{"compound": "Mg3ZrAg4", "space_group": "P4/mmm", "method": "r²SCAN", "formation energy from the elements [eV atom⁻¹]": -0.16}
{"compound": "Y₃PtIn₅", "space_group": "P6̄2m, No. 189", "method": "r²SCAN", "unscreened plasma frequency [eV]": 2.30, "square root of the mean-square Fermi velocity [×10⁵ m/s]": 4.22, "ρλ [×10⁻¹⁶ Ω m²]": 41.3, "minimum plasma frequency [eV]": 2.11, "ħω_p (max) [eV]": 2.39, "figure of merit ρλ along the optimal transport axis [×10⁻¹⁶ Ω m²]": 40.3}
{"compound": "C26H36Cd2N2S6", "space_group": "P-1", "method": "r2SCAN+rVV10", "second-order elastic constant C45 [GPa]": 2.8, "second-order elastic constant C46 [GPa]": 0.5, "second-order elastic constant C56 [GPa]": -0.8}
{"compound": "CaTaNbO₆", "space_group": "P3̄1c, No. 163", "method": "r²SCAN", "in-plane (ab) hole effective mass [m0]": 3.8, "hole mass parallel to the c-axis [m0]": 3.2}
{"compound": "CoNi₉Cu₂", "space_group": "P4/mmm, No. 123", "method": "r2SCAN with spin–orbit coupling", "μ_orb of Co (spins ∥ c) [Bohr magnetons]": 0.082, "m_orb(Co) for M ∥ a [Bohr magnetons]": 0.072}
{"compound": "FeRuAl₂", "space_group": "P2/m, No. 10", "method": "r²SCAN", "mean Bader charge on iron atoms [e]": -1.01, "mean Bader charge on ruthenium atoms [e]": -2.64, "mean Bader charge on aluminum atoms [e]": 1.82}
{"compound": "C₁₀H₁₂Cl₆FeO₈Ru₂", "space_group": "P2₁/c, No. 14", "method": "r2SCAN+U+rVV10", "minimum Ru–Cl interatomic distance [angstrom]": 2.43}
{"compound": "Ca₃MnO₄", "space_group": "Pmmm, No. 47", "method": "r2SCAN+U", "shear modulus G [GPa]": 77.5, "tensile modulus [GPa]": 193, "Poisson's ratio σ": 0.24, "density ρ [g/cm^3]": 3.81, "bulk modulus (K) [GPa]": 126, "universal anisotropy index A^U": 0.03}
{"compound": "Sc₃Ag₄Zn₄", "space_group": "Immm, No. 71", "method": "r²SCAN", "width of the energy range where the principal components of Re ε differ in sign [eV]": 0.00, "mean imaginary dielectric constant ε₂ due to interband transitions at wavelengths of 800 to 2500 nm": 43}
{"compound": "Li₂SrSiO₄", "space_group": "I4̄2m, No. 121", "method": "r²SCAN", "conduction-band effective mass parallel to the ab plane [m0]": 0.51, "effective mass of electrons along the crystallographic c axis [m0]": 0.54}
{"compound": "La₂CuPN", "space_group": "P2₁/m, No. 11", "method": "r²SCAN", "second-order elastic constant C46 [GPa]": 0.5}
{"compound": "Ba₂Ag₆ZnSn", "space_group": "R3̄m, No. 166", "method": "r²SCAN", "color coordinate L*": 80, "redness (a*)": -1, "CIELAB yellow-blue coordinate b*": 3, "metric chroma C*_ab": 3}